Simulation summary

## Fe3CoPdMn (space group P3m1)
vdW-DF2 results
magnetic moment per atom: 2.26 μB per atom

## MoRuIrO6 (space group P3m1), -3.6% biaxial strain in the (0001) plane, other dimensions held
r2SCAN results
magnetic moment per atom: 0.21 μB per atom

## Ni6ZnIn (space group P-6m2)
r2SCAN results
magnetic moment per atom: 0.30 μB per atom

## Ga₅Cr₂Ti (space group I4/mmm, tetragonal)
PBEsol results
remark: not the ground state
magnetic moment per atom: 0.40 μB per atom

## MnAu4Mg3 (space group I4/mmm), +2.25% biaxial strain in the (001) plane, other dimensions held
MS-PBEl results
magnetic moment per atom: 0.55 μB per atom

## D03 triiron aluminide
LDA results
magnetic moment per atom: 0.79 μB per atom
expt.: saturation moment per atom = 1.3 μB

## Co3Au3Sn2 (space group Pm), -1% uniaxial strain along [010]
HSE06 results
magnetic moment per atom: 0.00 μB per atom

## MgFeMnV (space group P4̄3m, cubic)
PBEsol results
remark: doubtful
magnetic moment per atom: 0.44 μB per atom

## zinc blende manganese(II) telluride, -1.5% biaxial strain in the (111) plane
PBEsol+SOC results
magnetic moment per atom: 2.41 μB per atom

## AlNiTlF₆ (space group P312, trigonal), +1.2% biaxial strain in the (0001) plane
PBEsol+U results
magnetic moment per atom: 0.22 μB per atom

## Ni₂Fe₇ (space group P3̄1m, trigonal)
r2SCAN results
magnetic moment per atom: 2.36 μB per atom

## CrI3 (space group Pm-3m)
r2SCAN results
magnetic moment per atom: 0.75 μB per atom
expt.: CrI3 (hexagonal): saturation moment per atom = 0.775 μB